First-principles data

1. interstitial H defect in the near-interface region of an amorphous HfO2/monolayer WSe2 stack, 0.3 Å into the monolayer WSe2 from interface 1, bonded to 1 O at charge +1, bonded to 1 Hf at charge -1: HISS (remark: one site in one model; shallow levels aren't counted; its depth differs with its charge) stable defect charge at E_F = E_V of 1L-WSe2 1 e, thermodynamically stable charge state q at E_F = E_c of monolayer WSe2 -1 e